{"formula": "La₄AsSe₇", "sg": "P-4m2", "xc": "HISS", "density of states within about 0.4 eV of the Fermi level [states/eV per atom]": 0.130}
{"formula": "CdAl₄P₄S", "sg": "R3m", "xc": "DFT (r2SCAN)", "volume [Å³ per atom]": 21.2}
{"formula": "Ba₃CaTa₄Ir₄", "sg": "I4mm", "xc": "PET-MAD-S 1.6 (machine-learned potential)", "shear modulus (Hill average) [GPa]": 29.02, "Young's modulus (Hill average) [GPa]": 72.59, "elastic constant C11 [GPa]": 147.0, "elastic constant C12 [GPa]": 58.75, "elastic constant C13 [GPa]": 18.64, "elastic constant C33 [GPa]": 44.02}
{"formula": "C₄H₅BrN₂O", "sg": "P-1", "xc": "r²SCAN+D3(BJ)", "hole mass (harmonic mean over directions) [m_e]": 3.207}